DFT results

GeHfMg2O6 in Cm, no. 8 by DFT-PBE (remark: doubtful: the cell and its end members may not have kept one structure) → energy of mixing from MgGeO3 and MgHfO3 in the C2/m structure 37.95 meV/atom
ordered Ta0.4Nb0.6N in P-6m2, no. 187, Hf_Ta, 1 out of 8 by DFT-PBE (remark: doubtful) → density of states within about 0.4 eV of the Fermi level 0.158 states/eV per atom
AlBiGa3Sb3 in Pmm2, no. 25 by PET-MAD-S 1.6 (machine-learned potential) → bulk modulus 47 GPa
BN2Sb in P-3m1, no. 164, C_N (next to 3 B), 1 out of 16 by DFT (LDA) → computed widest gap near the Fermi level 0.907 eV, computed gap between filled and empty levels 0.298 eV
AlAs2B in P-4m2, no. 115, Si_Al (site 1 of 2), x_Si = 16.7% by RPBE → computed widest gap near the Fermi level 0.376 eV, computed gap between filled and empty levels 0.000 eV
iron nickel boride FeNiB in Ima2, no. 46, (010) surface plane, thickness t = 10.0 Å by DFT-PBEsol → net moment 0.80 μB/atom
SnCSi2O8 in C2 by HSE06@PBE → computed band gap 4.76 eV
GeSeSn2Te2 in P3m1, no. 156, neutral Se_i, simulation box of 24 atoms by DFT-r2SCAN → largest shift of a host atom 0.903 Å
Mg4ZnO5 in I4/mmm by revPBE+D3(BJ) (remark: doubtful: it includes the strain energy of another functional's geometry) → energy of formation -2.58 eV/atom
fluorite CdF2 in Fm-3m by PBE0@PBE → computed band gap 5.72 eV; vs experimental value: band gap = 8.0 eV (approximate value)
manganese iron palladium silicide MnFePdSi in F-43m, no. 216, (110) surface plane, thickness t = 4.1 Å by DFT-PBEsol → computed band gap 0.00 eV
Al3As3In2P2 in R3m, no. 160 by DFT-PBEsol → bulk modulus 70 GPa